dielectric-dependent range-separated hybrid r2SCAN predicts that an adatom of Re on free-standing monolayer 2H-MoS2 (remark: the same atoms are lower as another defect; such values missed their lab check) has an acceptor level (0/-) above E_v of 2.11 eV, an acceptor level (0/-) below E_c of 0.65 eV and a (0/-1) transition level referenced to vacuum of -4.55 eV.

rev-vdW-DF2 gives a parallel bilayer of WSi2N4 sliding from AbBcBbA BcCaCcB to AbBcBbA CaAbAaC stacking (at +2% biaxial strain, sites lettered from the bottom, anions in capitals) (remark: the same calculation in r2SCAN+rVV10 missed its lab check) a FK-model width of a shear domain boundary of 6.88 nm.

ωB97M-V//ωB97X-D3(BJ) predicts that the gas-phase dissociative electron attachment e⁻ + PdCl2(cod) → PdCl(cod)⁻ (rearranged) + Cl (cod: 1,5-cyclooctadiene) (remark: not checked against measurements) has a thermochemical threshold at 0 K of 0.94 eV.

transition-state theory on HSE06-D3(BJ)//r2SCAN+rVV10 with a ωB97M-V cluster correction gives the etch step (*O)SiF(CH3)2 + HCl(g) → *OH + SiClF(CH3)2(g) (HCl breaking the last Si-O back bond) on hydroxylated α-cristobalite SiO2(101) (4.9 OH/nm², single silanols) (periodic slab with a lateral area of 1.63 nm²) (remark: r2SCAN+rVV10 missed its lab check on barriers) a log10 of the reaction rate per free site in s⁻¹ from the gas phase at 1 Torr and 25 °C of -13.7, a log10 of the reaction rate per free site in s⁻¹ from the gas phase at 1 Torr and 250 °C of -6.7, a log10 of the reaction rate per free site in s⁻¹ from the gas phase at 1 Torr and 600 °C of -2.9, a log10 of the rate constant in s⁻¹ for reaction from the adsorbed state at 25 °C of -10.2, a log10 of the rate constant in s⁻¹ for reaction from the adsorbed state at 250 °C of -0.6 and a log10 of the rate constant in s⁻¹ for reaction from the adsorbed state at 600 °C of 4.4.

optB88-vdW//rev-vdW-DF2 predicts that the surface reaction SiH3CH3* → SiH2CH3* + H* on silicon-terminated Mo3Si(110) precovered with 3.0 CO/nm² (simulation cell of 1.35 nm² in the surface plane) (remark: the same calculation in rev-vdW-DF2 missed its lab check on clean surfaces' barriers) has an activation energy (E_a) relative to the adsorbed reactant state of 0.24 eV, a reverse activation barrier from the separately adsorbed products of 0.20 eV, an apparent activation energy relative to the gas-phase reactant of -1.04 eV and a transition-state destabilisation relative to the clean surface, both energies referenced to the gas (positive = less stable) of -0.12 eV.

DFT-r2SCAN gives rock salt AlN with Sr on 8.33% of the cation sites and Zr on 8.33% of the cation sites (stress-free, one quasi-random Al40Sr4Zr4N48 cell) (remark: the same calculation in r2SCAN+rVV10 missed its lab check) an energy above the wurtzite phase of 422.7 meV per formula unit.

DFT-r2SCAN predicts that bulk AlSb (F-43m) in which 1.56% of the aluminum sites are occupied by cadmium (impurity density 2.7×10²⁰ cm⁻³) (periodic dopant array, charge state q = 0, cell fixed to the undoped r2SCAN+rVV10 lattice, no SOC) (remark: the same calculation in HSE06 missed its lab check) has a theoretical energy gap change due to doping, between the band edges of host character of -0.053 eV.

r2SCAN on HSE06 geometries predicts that Ga on In's site next to Mo on In's site in bixbyite In2O3 in Ia-3 (charge +1, spin 1, on the In site with 6 O at a mean 2.18 Å and the In site with 6 O at a mean 2.19 Å, about C1 symmetry, nucleus: O with 1 Mo at 2.00 Å, 1 Ga at 2.24 Å and 2 In at 2.24 to 2.27 Å, 2.0 Å from the atom with the most spin) has an atomic spin population (Voronoi partitioning) of 0.040 electrons.

HSE06 on r2SCAN geometries gives an O atom (bonded to 3 Ga; 3.02 Å from the defect) at interstitial H (charge -1; as H on metal; nearest metals Ga at 1.5 Å, Ga at 2.5 Å, Ga at 2.8 Å, Ga at 2.9 Å and Ga at 2.9 Å) in amorphous Ga-Zn mixed oxide with a molar Ga-to-Zn ratio of 5:1 (remark: such values missed their lab check; a learned potential made the glass; usually not the lowest form at this charge; includes a lasting rearrangement of the glass) a ¹⁷O QCC (C_Q) of 5.93 MHz.

DFT-r2SCAN gives an O atom (bonded to 4 In; 2.79 Å from the defect) at interstitial H (charge -1; as a hydroxyl; nearest metals Ga at 2.4 Å, In at 2.6 Å, In at 2.7 Å, In at 2.8 Å and In at 2.9 Å) in amorphous In-Ga mixed oxide with a molar In-to-Ga ratio of 3:1 (remark: not checked against measurements; a learned potential made the glass; metals trap two of the electrons, and in HSE06 such forms are almost never as stable as charge +1; includes a lasting rearrangement of the glass; without the cell's charged background, about 0.2 eV higher per unit of positive charge; with the core hole its sign may differ) an O 1s XPS binding energy shift (initial-state approximation) referenced to the mean of all O sites in the defect-free film of -0.22 eV and an initial-state ΔBE(O 1s) vs. the same atom without the defect of -0.09 eV.

r2SCAN+rVV10//rev-vdW-DF2 predicts that NiCl2* on Cl-precovered Ni-terminated δ-Ni2Si(100) (cell axes ordered b < a < c, 5.7 Cl per nm²) (simulation cell of 1.05 nm² in the surface plane) (remark: the same calculation in rev-vdW-DF2 missed its lab check on clean surfaces; an adsorbed state may be short-lived; it may split as it lands) has an adsorption energy E_ads (negative = bound) of -3.19 eV and a change in adsorption energy relative to the clean surface (positive = weaker binding) of 0.50 eV.

optB88-vdW//rev-vdW-DF2 predicts that the reaction AlH2* + CuCl* → AlH2Cl* + Cu* on Al/Cu-terminated θ-CuAl2(101) (remark: the same calculation in rev-vdW-DF2 missed its lab check) has a reaction barrier referenced to the separately adsorbed reactants of 0.21 eV.

r2SCAN + T-matrix and Boltzmann transport gives Cl substituting for C in 4H-SiC (4H structure, hexagonal C lattice site, charge-neutral, spin moment 1 μ_B, orientation-averaged) (remark: this method missed its lab check; leaves out scattering by the defect's spin or reorientation) a lattice contribution to the thermal conductivity at 300 K with 1 × 10¹⁷ defects per cm³ of 428 W/mK, a lattice thermal conductivity κ_L (300 K, 1e18 defects/cm³) of 419 W/mK, a κ_ph (T = 300 K, n_def = 1 × 10¹⁹ cm⁻³) of 359 W/mK, a lattice heat conductivity for 1 × 10²⁰ defects per cubic centimetre at 300 K of 218 W/mK and a κ_ph (T = 300 K, n_def = 1 × 10²¹ cm⁻³) of 103 W/mK.

PBEsol ΔSCF on r2SCAN+rVV10 geometries gives a surface Hf atom (bonded to 5 O and F, and to C of the adsorbate; 3.4 Å below the adsorbate-free surface's top heavy atom) beside intact adsorbed Ru(EtCp)2 on a-HfO2 with F coverage of 6.7 nm⁻² (θ = 0.84 nm⁻²) (remark: its lab check passed, but had no case like this; one small patch, and a learned potential made the glass; the surface is metastable, as it has a lower form; its calibration, in a metal, may not carry over; less sure, as electrons probably drifted into a level that the hole pulls down; less sure for a transition metal in a compound) a Hf 4f7/2 core-level binding energy (CLBE, from the surface's pre-adsorption vacuum level, aligned to one measured peak) of 22.08 eV.

DFT-r2SCAN gives a Zn atom (bonded to 4 O; 3.40 Å from the defect) at interstitial H (charge +1; as a hydroxyl; nearest metals Zn at 2.3 Å, Ga at 2.5 Å, Ga at 2.6 Å, Zn at 2.7 Å and Ga at 3.1 Å) in amorphous In-Ga-Zn-O (In:Ga:Zn = 1:3:6) (remark: such values missed their lab check; a learned potential made the glass) a zinc-67 quadrupolar coupling C_Q of 18.8 MHz and a quadrupole asymmetry parameter η of 0.61.

RPBE//r2SCAN+rVV10 gives the reaction O-H* + (O)2HfCl2* → (O)3HfCl* + HCl (later ligand exchange; following O-H* + HfCl4 → O-HfCl3* + HCl and then O-H* + O-HfCl3* → (O)2HfCl2* + HCl; the grafted Hf is bonded to two O and one OH of the surface) on (0001)-oriented α-Al2O3 with a hydroxylated surface, 15.3 bridge-bonded OH per nm² (1.37 nm² slab cell) (remark: r2SCAN+rVV10 missed its lab check on barriers; a lower path may exist; may be largely strain; the path ends above the lowest product, and the step's own rise may be far lower; the saddle may be that of another motion) an effective energy barrier including the desorption step (largest climb from any state to any later state) of 1.66 eV.

DFT-PBEsol predicts that a 5-atom Mn cluster on the bare, p(2×2)-reconstructed Si(100) surface with buckled dimers (most favorable adsorption geometry found, cluster unreacted with the surface) (remark: the same calculation in r2SCAN+rVV10 missed its lab check; an atom lies within the surface; includes a change of depth between the clusters; the flat form isn't level) has a fragmentation energy into adsorbed clusters of 3 and 2 atoms of 0.73 eV.

rev-vdW-DF2 predicts that CH3CHI adsorbed on Rh(111) precovered with 6.0 Cl per nm² (1.01 nm² cell) (remark: this method missed its lab check on clean surfaces) has a formation energy referenced to gas-phase CH4, HI and H2 of 0.84 eV.

r2SCAN+rVV10 predicts that a surface Zr atom (bonded to 6 O and H; 1.1 Å below the adsorbate-free surface's top heavy atom) beside intact adsorbed SiH3(NiPr2) on bare (-111) surface of monoclinic ZrO2 (θ = 0.75 nm⁻²) has a smallest bonded Zr–O distance of 2.06 angstrom, a d_max(Zr–O) of 2.26 angstrom and a length of the Zr–H bond of 2.18 angstrom.

a collision-limit estimate on r2SCAN-D4//PBE0-D3(BJ) with Lindemann falloff gives the gas-phase reaction CH2CCHCHCHCCH → CHCCHCHCHCCH + H (remark: not checked against measurements) a log10(k_max / s⁻¹) at 300 °C in 100 Pa N2, with k_max an upper bound on the rate constant of -12.8.

DFT-r2SCAN gives an extra Sb atom in amorphous sp²-bonded BN (charge 0, mean over cells' lowest sites) (remark: the glass is a bond-switching model; the guest binds to a flaw of the glass in some cells) a Bader charge of Sb of 0.65 e and a total spin magnetic moment of 1 μ_B.

r2SCAN+rVV10 gives the etch step HF(g) → F (on 1 In) + H (on 1 As) (HF splitting its H-F bond, starting over In and As) on bare InAs(110) (1.57 nm² cell) a scissile F–H bond length in the transition structure of 1.43 angstrom and a transition-state imaginary frequency ν‡ (lower limit) of 555 cm^-1.

ωB97X-D3(BJ) predicts that gaseous Mn(SiH3)(CO)5⁻ (doublet, anion of: pentacarbonyl(silyl)manganese) has a zero-point energy correction of 1.818 eV.

PBEsol + Landauer transport predicts that substitutional Cu (Ni site) at the (011) twin boundary of NiSi in the MnP structure (1.51 solutes per nm² of boundary) (remark: the same calculation in r2SCAN missed its lab check on pure metals' clean boundaries; may not be converged) has an added area-specific resistance vs. the undoped boundary of -0.1 fΩ m², a resistance–area product (RA) of 1.68 fΩ m², a mean electron reflectivity of 49.0 % and a Landauer conductance divided by cross-sectional area of 0.2909 ×10¹⁵ S/m².

DFT-PBEsol gives a-Ru36Si54N10 (melt-and-quench method) (remark: a learned potential made the glass) a minimum N–N pair distance r_min of 2.41 angstrom, a separation of the closest N–Ru pair of 2.06 angstrom, a separation of the closest N–Si pair of 1.69 angstrom, a minimum Ru–Ru pair distance r_min of 2.60 angstrom, a separation of the closest Ru–Si pair of 2.23 angstrom and a minimum Si–Si pair distance r_min of 2.32 angstrom.

r2SCAN+rVV10 gives the reaction B-N + CH3OH → B-OCH3 + H-N of one molecule with one B-N bond in SiBCN glass (H atomic fraction 8%, model stoichiometry Si28B24N54C8H10) (at one 1.45 Å bond picked for a low transition state, with the attacked B bonded to 3 N, and the leaving N to 1 H and 2 B at angles of 104° and 118° to the bond, with the molecule beside it, before it reacts) (remark: the glass is a bond-switching model) a Bader effective charge of the B being attacked of 2.30 e, a q_Bader(leaving N) of -1.95 e, an AIM charge on the oxygen atom from the reactant molecule of -1.28 e and a QTAIM charge of the transferred H atom of 0.64 e.

DFT-r2SCAN gives the V_Ta–S complex in TaSi2 (tantalum silicide) in P6222 (remark: not checked against measurements) a log₁₀ c_v for 50% S trapping at 100 °C (c_v in vacancies per host atom) of -52.3, a log₁₀ c_v for 50% S trapping at 400 °C (c_v in vacancies per host atom) of -29.3 and a log₁₀ c_v for 50% S trapping at 800 °C (c_v in vacancies per host atom) of -18.6.

HSE06 ΔSCF on r2SCAN+rVV10 geometries predicts that a C atom (in C8H20N2OTa; bonded to 2 H, N and C; C-N 1.46 Å, C-C 1.52 Å) of the adsorbed product of the step O-Ta(NtBu)(NEt2)2* + H2O → O-Ta(NtBu)(NEt2)(OH)* + HNEt2 (earlier: Ta(NtBu)(NEt2)3 binds at O-H and loses NEt2 as HNEt2) on a-Ta2O5 functionalized with OH at 4.7 groups/nm² (θ = 0.79 nm⁻²) (remark: not checked against measurements; one small patch, and a learned potential made the glass; the surface is metastable, as it has a lower form; the product may have lower forms) has a core-level C 1s binding-energy shift (relative to C bonded to 2 H, N and C in gaseous Ta(NtBu)(NEt2)3, a mean over 6 such atoms) of -0.72 eV.

rev-vdW-DF2 gives the CH3CH2O adsorbate on Ir(111) precovered with ethylcyclopentadienyl at an areal density of 1.9 nm⁻² (simulation cell of 1.61 nm² in the surface plane) a q_Bader(ads) of -0.48 e, a work-function difference between the surface with and without the adsorbate of 0.01 eV and a highest harmonic wavenumber of the adsorbate of 3004 cm^-1.

ωB97X-D3(BJ) gives the reactant complex of the gas-phase protolysis Ru(acac)3 + HCl → Ru(acac)2Cl + Hacac (doublet; Hacac: acetylacetone (enol), acac: acetylacetonate) a Ru–O separation for the bond that undergoes scission in the reaction of 2.02 angstrom, a Mayer bond order of the Ru–O bond broken in the reaction of 0.94, a H–Cl separation for the bond that undergoes scission in the reaction of 1.31 angstrom, a Mayer bond order of the H–Cl bond broken in the reaction of 0.91, a Ru-Cl internuclear distance for the bond formed in going from reactants to products of 4.34 angstrom and a Ru-Cl Mayer bond order (bond formed by the reaction) of 0.00.

optB86b-vdW on r2SCAN geometries gives Na impurity in Ni3Si (nickel silicide) in Pm-3m (chemical potentials bounded by the elemental phases or spontaneous vacancy formation, competing compounds not considered) (remark: the same calculation in r2SCAN missed its lab check; this route is in doubt) an equilibrium activation energy Q for diffusion via Ni vacancies in the Ni-rich limit, measured from its lowest-energy site of 3.06 eV and an equilibrium activation energy for diffusion by the Ni vacancy mechanism, relative to its most stable site (Si-rich limit) of 1.67 eV.

DFT (LDA) gives an α-In2Se3-type monolayer of Al2S2Se (S-Al-Se-Al-S from the bottom) (in a form with sixfold metals and the middle anion centred (AbCaB), on its own relaxed lattice) (remark: not checked against measurements) a total-energy difference E − E(polar) of -97.00 meV per 5-atom cell.